Computed values

With HSE06 on r2SCAN geometries, we obtain for an O atom (bonded to 1 In, 1 Ga and 2 Zn at 1.88 to 2.26 Å) in amorphous InGaZnO<sub>4</sub> with a low mass density of 5.53 g cm⁻³ (no defects, quench #4) (remark: such values missed their lab check; a learned potential made the glass) a quadrupole coupling C_Q of ¹⁷O of 3.30 MHz.